r²SCAN+rVV10 predicts that Ba7Hf4O15 in I4/mmm has a formation energy from the elements of -3.5 eV/atom.
r²SCAN+rVV10 gives Sn5AlCd5Ag12GdTe12Se12 in C2, no. 5 a formation energy from the elements of -0.4 eV/atom.
r²SCAN+rVV10 gives BaCuP in P63/mmc a formation energy from the elements of -0.9 eV/atom.
r2SCAN meta-GGA predicts that AgCu4I5 in I-4 has a formation energy from the elements of -0.2 eV/atom.
r2SCAN meta-GGA gives Ag2NdCa2 in P4/mbm, no. 127 a formation energy from the elements of -0.2 eV/atom.
r2SCAN meta-GGA predicts that Y3C4 in P4/mnc, no. 128 has a formation energy from the elements of -0.5 eV/atom.
r2SCAN meta-GGA predicts that Rh5Al3 in Cmmm has a formation energy from the elements of -0.8 eV/atom.
r²SCAN+U+rVV10 predicts that Cu13O7 in C2/c has a formation energy from the elements of -0.6 eV/atom.
r2SCAN meta-GGA predicts that BiLu3O6 in Ia-3, no. 206 has a formation energy from the elements of -3.2 eV/atom.
r2SCAN meta-GGA gives Hf4Si3As5 in Pmm2, no. 25 a formation energy from the elements of -0.8 eV/atom.
r²SCAN+rVV10 gives PdSr4 in Cmmm, no. 65 a formation energy from the elements of -0.3 eV/atom.
r2SCAN meta-GGA gives Mg35NdB72 in P6/mmm, no. 191 a formation energy from the elements of -0.2 eV/atom.
r2SCAN meta-GGA gives BiTaHf in P4/nmm, no. 129 a formation energy from the elements of -0.1 eV/atom.
r2SCAN meta-GGA predicts that MgBe2P2O8 in R3, no. 146 has a formation energy from the elements of -2.7 eV/atom.
r2SCAN meta-GGA gives La12OCl34 in Pm, no. 6 a formation energy from the elements of -2.8 eV/atom.
r2SCAN meta-GGA predicts that Ni2MgBaLi3K3Cs2As4S4 in P-1, no. 2 has a formation energy from the elements of -1.1 eV/atom.